First-principles data

Crystal; System; Functional; Remark; Closest Zn-O separation at the solute atom [Å]; Closest Zn-Mo separation at the solute atom [Å]; Closest Zn-Al separation at the solute atom [Å]; Bader charge of the Zn solute [e]; V_Vor(Zn solute) [Å^3]
Zn at the coincidence interface of Mo(110) with Al-terminated α-Al2O3(0001); most stable site, one solute atom per 0.77 nm², matched at 11:4 surface cells, rotated by 7.1°, Al2O3 strained by 2.4% and -3.9%; r2SCAN; an idealized interface, with no sites tried inside the Al2O3; 1.95; 2.44; 2.49; -0.08; 14.1